Calculated properties

formula	space group	case	method	remark	result
palladium silicide (Pd2Si)	P-62m, hexagonal	Ag hopping between interstitial positions	r2SCAN	-	Bader atomic charge of silver in the transition-state configuration 0.00 e; transition-state silver magnetic moment 0 μ_B; defect relaxation volume in the saddle-point configuration 34.7 Å^3; d_min(Ag-Si) at the TS 2.49 angstrom; d_min(Ag-Pd) at the TS 2.55 angstrom
amorphous In-Zn oxide (In:Zn = 1:5)	-	Zn atom (neighbours O at 1.94, 1.97 and 1.97 Å; H at 1.69 Å; nearest metal Zn at 2.90 Å; 1.69 Å from the defect) at two interstitial H from a split H2 (charge 0; as one H on metal and a hydroxyl; the metals nearest to either H are Zn at 1.7 Å, Zn at 1.7 Å, Zn at 2.3 Å, Zn at 2.4 Å and Zn at 2.6 Å)	LAK on r2SCAN geometries	such values missed their lab check; a learned potential made the glass	C_Q (e²qQ/h) of ⁶⁷Zn -11.5 MHz; EFG tensor asymmetry 0.70
bulk BAs (F-43m) in which C substitutes for 6.25% of the As (N_C = 2.3×10²¹ cm⁻³)	-	neutral dopants on a regular lattice, r2SCAN cell of the dopant-free crystal, SOC off	r2SCAN	the same calculation in HSE06 missed its lab check	computed bandgap shift upon doping, measured between the host-like band edges 0.004 eV
ferroelectric orthorhombic hafnium oxide	-	(Sc_{Hf}–v_{O}) defect complex, lowest-energy configuration for each charge state	HSE06	the supercell may bias an open shell's anisotropy; not checked against measurements	dE_f/dε for biaxial strain in the (001) plane, tension positive, q = 0 45 meV/%; dE_f/dε (uniaxial stress ∥ [100], tensile ε > 0, q = 0) 24 meV/%
trisilylamine adsorbed on Ge(100)-(2×1), with one Cl on each dimer atom	-	0.78 intact molecules per nm²	r2SCAN+rVV10	at best metastable, as a reacted form is lower in r2SCAN+rVV10	Q_Bader(adsorbate), net 0.01 e; vacuum level shift upon adsorption -0.03 eV
shorted capacitor of polar (Pca21) Hf0.5Zr0.5O2 (001) on Ti-ended TiN(111) and under W(110)	-	8 cation planes thick, ordered alloy, rock-salt TiN and bcc W strained to fit the film, abrupt single-domain model, polarization counted from cubic fluorite, polarized away from the top interface	RPBE on r2SCAN+rVV10 geometries	not checked against measurements; the film became distorted at an interface	internal electric field along the film normal (positive along the polarization) -5.3 MV/cm
perovskite BaTiO3 with 6 Y for Ba and 6 Al for Ti in 8 formula units	-	one quasi-random cell, stress-free	LDA	not checked against measurements	energy measured from the phase-separated perovskites 0.25 BaTiO3 + 0.75 YAlO3 305.5 meV per formula unit
gas-phase oxidative addition of HF to RhCl(CO)2 to form RhHClF(CO)2	-	-	transition-state theory with Eckart tunneling on PW6B95-D3(BJ)//ωB97X-D3(BJ)	the same calculation in ωB97M-V missed its lab check on rates; may be far slower at low pressure	log10(k∞/cm³ molecule⁻¹ s⁻¹) at 100 °C -21.9; log10(k∞/cm³ molecule⁻¹ s⁻¹) at 200 °C -20.0; log10(k∞/cm³ molecule⁻¹ s⁻¹) at 300 °C -18.8; log10(k∞/cm³ molecule⁻¹ s⁻¹) at 400 °C -17.8